aqueous conversion of [Ti(C2O4)(OH)3(H2O)]⁻ (distorted octahedral, singlet, ligand bound by 2 carboxyl O) to [TiO(C2O4)(OH)(H2O)]⁻ (square pyramidal, singlet, ligand bound by 2 carboxyl O), balanced by liquid water; ligand, in any protonation state: oxalate / ωB97M-V/SMD//B3LYP-D4 with no outer waters (remark: not checked against measurements) / standard Gibbs energy change at 25 °C 11.5 kJ/mol
the aqueous conversion of [MoCl(OH)5]²⁻ (octahedral, triplet) to [MoOCl(OH)3]²⁻ (trigonal bipyramidal, singlet), balanced by liquid water / r2SCAN-D4/SMD//B3LYP-D4 with no outer waters (remark: not checked against measurements) / standard Gibbs energy change at 25 °C 34.0 kJ/mol
aqueous conversion of [Cu(C4H4O6)(H2O)2]⁻ (roughly seesaw, singlet, ligand bound by 2 alcohol OH, protonated at coordinated alcohol O ×2) to [Cu(C4H4O6)(H2O)]⁻ (T-shaped, singlet, ligand bound by 1 alcohol OH and 1 carboxyl O, protonated at alcohol O and coordinated alcohol O), balanced by liquid water; ligand, in any protonation state: L-tartrate / r2SCAN-D4/SMD//B3LYP-D4 with no outer waters (remark: not checked against measurements) / standard Gibbs energy change at 25 °C -2.3 kJ/mol
aqueous conversion of [Co(C2H7NO)2(H2O)2]²⁺ (octahedral, quartet, ligand bound by 2 alcohol OH and 2 amine N, protonated at coordinated alcohol O ×2) to [Co(C2H7NO)2(H2O)3]²⁺ (octahedral, quartet, ligand bound by 1 alcohol OH and 2 amine N, protonated at alcohol O and coordinated alcohol O), balanced by liquid water; ligand, in any protonation state: ethanolamine / LC-ωPBE-D3(BJ)/SMD//B3LYP-D4 with no outer waters (remark: not checked against measurements) / standard Gibbs energy change at 25 °C 25.4 kJ/mol
aqueous conversion of [Cu(C5H7O2)(OH)(H2O)2] (square pyramidal, doublet, ligand bound by 2 carbonyl O) to [Cu(C5H7O2)(OH)(H2O)] (square planar, doublet, ligand bound by 2 carbonyl O), balanced by liquid water; ligand, in any protonation state: acetylacetonate / PBE0-D3(BJ)/SMD//B3LYP-D4 with no outer waters (remark: not checked against measurements) / standard Gibbs energy change at 25 °C -6.9 kJ/mol
the aqueous conversion of [Cu(C3H4N2)2(H2O)4]²⁺ (octahedral, doublet, ligand bound by 2 ring N, protonated at ring N ×2) to [Cu(C3H4N2)2(H2O)3]²⁺ (square pyramidal, doublet, ligand bound by 2 ring N, protonated at ring N ×2), balanced by liquid water; ligand, in any protonation state: imidazole / PBE0-D3(BJ)/SMD//B3LYP-D4 with no outer waters (remark: not checked against measurements) / standard Gibbs energy change at 25 °C -2.5 kJ/mol
aqueous conversion of [Hf(NH3)(OH)2(H2O)5]²⁺ (dodecahedral, singlet) to [Hf(NH3)(OH)2(H2O)4]²⁺ (pentagonal bipyramidal, singlet), reaction balanced with liquid water / PBE0-D3(BJ)/SMD//B3LYP-D4 with no outer waters (remark: not checked against measurements) / standard Gibbs energy change at 25 °C -20.7 kJ/mol
aqueous conversion of [Ta(C4H5NO4)(OH)3] (distorted octahedral, singlet, ligand bound by 1 amine N and 2 carboxyl O) to [Ta(C4H6NO4)(OH)4(H2O)] (octahedral, singlet, ligand bound by 1 carboxyl O, protonated at amine N), balanced by liquid water; ligand, in any protonation state: L-aspartate / PBE0-D3(BJ)/SMD//B3LYP-D4 with no outer waters (remark: not checked against measurements) / standard Gibbs energy change at 25 °C 24.1 kJ/mol
the aqueous conversion of [Ni(OH)2(H2O)4] (octahedral, triplet) to [Ni(OH)2(H2O)3] (square pyramidal, triplet), balanced by liquid water / PBE0-D3(BJ)/SMD//B3LYP-D4 with no outer waters (remark: not checked against measurements) / standard Gibbs energy change at 25 °C -2.6 kJ/mol
the aqueous conversion of [TiF3(OH)(H2O)2] (distorted octahedral, singlet) to [TiF3(OH)(H2O)] (trigonal bipyramidal, singlet), balanced by liquid water / r2SCAN-D4/SMD//B3LYP-D4 with no outer waters (remark: not checked against measurements) / standard Gibbs energy change at 25 °C 15.4 kJ/mol
the aqueous conversion of [Ce(SO4)2(OH)(H2O)5]²⁻ (dodecahedral, doublet, ligand bound by 2 sulfuryl O) to [Ce(SO4)2(OH)(H2O)3]²⁻ (pentagonal bipyramidal, doublet, ligand bound by 3 sulfuryl O), balanced by liquid water; ligand, in any protonation state: sulfate / ωB97M-V/SMD//B3LYP-D4 with no outer waters (remark: not checked against measurements) / standard Gibbs energy change at 25 °C -14.0 kJ/mol
aqueous conversion of [Zn(C4H4O6)(H2O)5] (octahedral, singlet, ligand bound by 1 carboxyl O, protonated at alcohol O ×2) to [Zn(C4H4O6)(H2O)3] (octahedral, singlet, ligand bound by 1 alcohol OH and 2 carboxyl O, protonated at alcohol O and coordinated alcohol O), balanced by liquid water; ligand, in any protonation state: L-tartrate / r2SCAN-D4/SMD//B3LYP-D4 with no outer waters (remark: not checked against measurements) / standard Gibbs energy change at 25 °C 2.0 kJ/mol
aqueous conversion of [Ca(C4H4O6)(H2O)5] (dodecahedral, singlet, ligand bound by 2 alcohol OH and 1 carboxyl O, protonated at coordinated alcohol O ×2) to [Ca(C4H4O6)(H2O)5] (capped trigonal prismatic, singlet, ligand bound by 2 carboxyl O, protonated at alcohol O ×2), ligand, in any protonation state: L-tartrate / PBE0-D3(BJ)/SMD//B3LYP-D4 with no outer waters (remark: not checked against measurements) / standard Gibbs energy change at 25 °C -3.1 kJ/mol
aqueous conversion of [Y(OH)2(H2O)5]⁺ (capped octahedral, singlet) to [Y(OH)2(H2O)6]⁺ (dodecahedral, singlet), reaction balanced with liquid water / ωB97M-V/SMD//B3LYP-D4 with 12 explicit outer waters and a learned potential's vibrations (remark: not checked against measurements; unsure by about 10 kJ/mol) / standard Gibbs energy change at 25 °C 1.0 kJ/mol
aqueous conversion of [Fe(CH3S)(H2O)5]²⁺ (octahedral, sextet, ligand bound by 1 thiol S) to [Fe(CH3S)(H2O)4]²⁺ (square pyramidal, sextet, ligand bound by 1 thiol S), balanced by liquid water; ligand, in any protonation state: methanethiolate / LC-ωPBE-D3(BJ)/SMD//B3LYP-D4 with no outer waters (remark: not checked against measurements; a ligand is largely a radical, so the oxidation state is only formal) / standard Gibbs energy change at 25 °C 14.9 kJ/mol
aqueous conversion of [La(NH2OH)(H2O)7]³⁺ (dodecahedral, singlet, ligand bound by 1 O on N, protonated at amine N) to [La(NH2OH)(H2O)8]³⁺ (tricapped trigonal prismatic, singlet, ligand bound by 1 O on NH, protonated at coordinated O on N), balanced by liquid water; ligand, in any protonation state: hydroxylamine / ωB97M-V/SMD//B3LYP-D4 with 12 explicit outer waters and a learned potential's vibrations (remark: not checked against measurements; unsure by about 10 kJ/mol) / standard Gibbs energy change at 25 °C 22.0 kJ/mol
aqueous conversion of [VO2(H2PO4)(H2O)3] (distorted octahedral, singlet, ligand bound by 1 phosphoryl O, protonated at phosphoryl O ×2) to [VO2(H2PO4)(H2O)2] (trigonal bipyramidal, singlet, ligand bound by 1 phosphoryl O, protonated at phosphoryl O ×2), balanced by liquid water; ligand, in any protonation state: phosphate / ωB97M-V/SMD//B3LYP-D4 with no outer waters (remark: not checked against measurements) / standard Gibbs energy change at 25 °C -10.1 kJ/mol
aqueous conversion of [In(C2H3N3)(OH)(H2O)4]²⁺ (octahedral, singlet, ligand bound by 1 ring N, protonated at ring N) to [In(C2H3N3)(OH)(H2O)5]²⁺ (pentagonal bipyramidal, singlet, ligand bound by 1 ring N, protonated at ring N), balanced by liquid water; ligand, in any protonation state: 1,2,3-triazole / LC-ωPBE-D3(BJ)/SMD//B3LYP-D4 with no outer waters (remark: not checked against measurements) / standard Gibbs energy change at 25 °C 24.8 kJ/mol
aqueous conversion of [Ni(C2H7O7P2)(H2O)5]⁺ (octahedral, triplet, ligand bound by 1 phosphoryl O, protonated at alcohol O and phosphoryl O ×3) to [Ni(C2H7O7P2)(H2O)4]⁺ (octahedral, triplet, ligand bound by 2 phosphoryl O, protonated at alcohol O and phosphoryl O ×3), balanced by liquid water; ligand, in any protonation state: 1-hydroxyethane-1,1-diphosphonate / LC-ωPBE-D3(BJ)/SMD//B3LYP-D4 with no outer waters (remark: not checked against measurements) / standard Gibbs energy change at 25 °C -8.0 kJ/mol
aqueous conversion of [Fe(C6H4O2)(OH)(H2O)3] (distorted octahedral, sextet, ligand bound by 2 phenolic O) to [Fe(C6H5O2)(OH)2(H2O)2] (octahedral, sextet, ligand bound by 1 phenolic O and 1 phenolic OH, protonated at coordinated phenolic O), balanced by liquid water; ligand, in any protonation state: catecholate / PBE0-D3(BJ)/SMD//B3LYP-D4 with no outer waters (remark: not checked against measurements) / standard Gibbs energy change at 25 °C 21.1 kJ/mol
the aqueous conversion of [Pb(NH2OH)(H2O)5]²⁺ (distorted pentagonal pyramidal, singlet, ligand bound by 1 O on N, protonated at amine N) to [Pb(NH2OH)(H2O)5]²⁺ (pentagonal pyramidal, singlet, ligand bound by 1 amine N, protonated at O on N), ligand, in any protonation state: hydroxylamine / ωB97M-V/SMD//B3LYP-D4 with no outer waters (remark: not checked against measurements) / standard Gibbs energy change at 25 °C 4.5 kJ/mol
the aqueous conversion of [InCl3(H2O)3] (distorted octahedral, singlet) to [InCl3(H2O)] (tetrahedral, singlet), balanced by liquid water / PBE0-D3(BJ)/SMD//B3LYP-D4 with no outer waters (remark: not checked against measurements) / standard Gibbs energy change at 25 °C 3.1 kJ/mol
the aqueous conversion of [CdF(OH)(H2O)3] (distorted trigonal bipyramidal, singlet) to [CdF(OH)(H2O)] (T-shaped, singlet), balanced by liquid water / LC-ωPBE-D3(BJ)/SMD//B3LYP-D4 with no outer waters (remark: not checked against measurements; a structure keeps a stray imaginary mode) / standard Gibbs energy change at 25 °C 5.6 kJ/mol
the aqueous conversion of [Co(C6H5O2)(H2O)4]⁺ (octahedral, quartet, ligand bound by 1 phenolic O and 1 phenolic OH, protonated at coordinated phenolic O) to [Co(C6H5O2)(H2O)5]⁺ (octahedral, quartet, ligand bound by 1 phenolic O, protonated at phenolic O), balanced by liquid water; ligand, in any protonation state: catecholate / ωB97M-V/SMD//B3LYP-D4 with no outer waters (remark: not checked against measurements) / standard Gibbs energy change at 25 °C 3.9 kJ/mol
aqueous conversion of [Ba(HO2)(OH)(H2O)6] (distorted dodecahedral, singlet, ligand bound by 1 O, protonated at O) to [Ba(HO2)(OH)(H2O)5] (capped trigonal prismatic, singlet, ligand bound by 1 O, protonated at O), balanced by liquid water; ligand, in any protonation state: peroxide / PBE0-D3(BJ)/SMD//B3LYP-D4 with no outer waters (remark: not checked against measurements) / standard Gibbs energy change at 25 °C 5.6 kJ/mol
aqueous conversion of [Sb(C2O4)(OH)(H2O)] (distorted seesaw, singlet, ligand bound by 2 carboxyl O) to [Sb(C2O4)(OH)(H2O)2] (square pyramidal, singlet, ligand bound by 2 carboxyl O), balanced by liquid water; ligand, in any protonation state: oxalate / PBE0-D3(BJ)/SMD//B3LYP-D4 with no outer waters (remark: not checked against measurements) / standard Gibbs energy change at 25 °C 5.8 kJ/mol
aqueous conversion of [SbF2(OH)(H2O)2] (distorted square pyramidal, singlet) to [SbF2(OH)] (trigonal pyramidal, singlet), reaction balanced with liquid water / ωB97M-V/SMD//B3LYP-D4 with no outer waters (remark: not checked against measurements) / standard Gibbs energy change at 25 °C -17.3 kJ/mol
aqueous conversion of [Fe(C2H3O3)(H2O)4]²⁺ (octahedral, sextet, ligand bound by 1 alcohol O and 1 carboxyl O, protonated at carboxyl O) to [Fe(C2H3O3)(H2O)5]²⁺ (octahedral, sextet, ligand bound by 1 alcohol O, protonated at carboxyl O), balanced by liquid water; ligand, in any protonation state: glycolate / PBE0-D3(BJ)/SMD//B3LYP-D4 with no outer waters (remark: not checked against measurements) / standard Gibbs energy change at 25 °C 10.1 kJ/mol
aqueous conversion of [Bi(NH3)2(H2O)6]³⁺ (dodecahedral, singlet) to [Bi(NH3)2(H2O)5]³⁺ (pentagonal bipyramidal, singlet), reaction balanced with liquid water / ωB97M-V/SMD//B3LYP-D4 with 12 explicit outer waters and a learned potential's vibrations (remark: not checked against measurements; unsure by about 10 kJ/mol) / standard Gibbs energy change at 25 °C 15.0 kJ/mol
the aqueous conversion of [In(NO3)2(H2O)4]⁺ (octahedral, singlet, ligand bound by 2 O) to [In(NO3)2(H2O)4]⁺ (pentagonal bipyramidal, singlet, ligand bound by 3 O), ligand, in any protonation state: nitrate / LC-ωPBE-D3(BJ)/SMD//B3LYP-D4 with no outer waters (remark: not checked against measurements) / standard Gibbs energy change at 25 °C -6.5 kJ/mol
coordination change in water from six-coordinate octahedral [InF2(OH)(H2O)3] to five-coordinate trigonal bipyramidal [InF2(OH)(H2O)2] (both in the singlet state), reaction balanced with liquid water / PBE0-D3(BJ)/SMD//B3LYP-D4 with no outer waters (remark: not checked against measurements) / standard Gibbs energy change at 25 °C 4.4 kJ/mol
the aqueous conversion of [InF2(H2O)4]⁺ (octahedral, singlet) to [InF2(H2O)5]⁺ (pentagonal bipyramidal, singlet), balanced by liquid water / PBE0-D3(BJ)/SMD//B3LYP-D4 with no outer waters (remark: not checked against measurements; a structure keeps a stray imaginary mode) / standard Gibbs energy change at 25 °C 21.5 kJ/mol